| Formula | Symmetry | Case | Functional | Work function [eV] |
|---|---|---|---|---|
| Ca2Al3 | Fdd2 | (100) surface, 10.1 Å film | TASK | 2.8 |